DFT (r2SCAN) gives AlZnRh2 (P4/mmm) a cell length a of 2.973 Å, a unit-cell edge length c of 5.978 Å, a crystallographic density Dx of 9.371 g/cm3 and an average nearest-neighbor distance of 2.570 Å.